Sr2ZrTiO6 (No. 87) by rigid-ion Morse (force field) (remark: doubtful) -> energy of mixing from SrTiO3 and SrZrO3 in the I4/mcm structure 1.964 meV/atom